formula & space group & system & functional & remark & isotropic hyperfine parameter a(⁶⁹Ga) [MHz] & Ga-69 dipolar hyperfine constant A_dip (A∥ = A_iso + 2A_dip) [MHz] \\
\hline
wurtzite GaN & P63mc & In on Ga's site next to a vacancy of Ga, charge 0, spin 3/2, about Cs symmetry, nucleus: Ga with 4 N at 1.92 to 1.95 Å, 3.88 Å from the atom with the most spin, mean of 2 alike & r2SCAN on HSE06 geometries & the isotropic part lacks core polarization; in a test radical the isotropic part was over 25% off the all-electron value & -34.3 & -0.26 \\